Simulation summary

Compound & Space group & Case & Method & Remark & Result \\
\hline
layer of atomic N on the Al-terminated θ-CuAl2(001) surface & - & 5.5 nitrogen atoms per square nanometer & RPBE on rescaled rev-vdW-DF2 geometries & the same calculation in rev-vdW-DF2 missed its lab check on pure metals & mean adsorption energy per N atom (N taken from gaseous NH3 minus 3/2 H2, negative if exothermic) -0.31 eV \\
NiSi & Pnma & free-standing 2.34 nm thick (010) film, 14 atomic layers & RPBE on rescaled r2SCAN geometries & - & density of states at the Fermi level 0.312 states/(eV atom) \\